Calculated properties

According to DFT-HSE06, orthorhombic K2CuTaSe4 in Fddd has an electronic part of the relative permittivity (εel) of 4.54, a RI of 2.13, a birefringence Δn of 0.300, a normal-incidence reflectivity from ε∞ of 0.131 and an αe of 29.4 Å³ per formula unit. At the DFT-r2SCAN level, wolframite-type GaTaO4 in P2/c shows an electronic part of the relative permittivity (εel) of 4.63, an ionic part of the relative permittivity of 16.7, a RI of 2.15, a birefringence Δn of 0.108, a normal-incidence reflectivity from ε∞ of 0.133 and an αe of 8.31 Å³ per formula unit. According to r²SCAN and r²SCAN+rVV10, BaBAsS4 in Pnma has an electronic part of the relative permittivity (εel) of 5.04, an ionic part of the relative permittivity of 5.72, a RI of 2.25, a birefringence Δn of 0.499, a normal-incidence reflectivity from ε∞ of 0.147 and an αe of 23.6 Å³ per formula unit. According to DFT-HSE06, trigonal Sr5Nb4O15 in P-3m1 has an electronic part of the relative permittivity (εel) of 4.25, a RI of 2.06, a birefringence Δn of 0.109, a normal-incidence reflectivity from ε∞ of 0.120 and an αe of 39.7 Å³ per formula unit. According to DFT-HSE06, orthorhombic BaZnSe2 in Pnma has an electronic part of the relative permittivity (εel) of 5.24, a RI of 2.29, a birefringence Δn of 0.071, a normal-incidence reflectivity from ε∞ of 0.154 and an αe of 16.2 Å³ per formula unit. At the r²SCAN and r²SCAN+rVV10 level, hexagonal Rb3Sb in P63/mmc shows an electronic part of the relative permittivity (εel) of 6.18, an ionic part of the relative permittivity of 5.76, a RI of 2.49, a birefringence Δn of 0.173, a normal-incidence reflectivity from ε∞ of 0.182 and an αe of 29.0 Å³ per formula unit. At the r²SCAN and r²SCAN+rVV10 level, orthorhombic In4As3P in Pmm2 shows an electronic part of the relative permittivity (εel) of 12.1, an ionic part of the relative permittivity of 2.88, a RI of 3.48, a birefringence Δn of 0.019, a normal-incidence reflectivity from ε∞ of 0.306 and an αe of 41.2 Å³ per formula unit. At the DFT-HSE06 level, rhombohedral Zn2SeS in R3m shows an electronic part of the relative permittivity (εel) of 5.59, a RI of 2.36, a birefringence Δn of 0.006, a normal-incidence reflectivity from ε∞ of 0.164 and an αe of 12.2 Å³ per formula unit.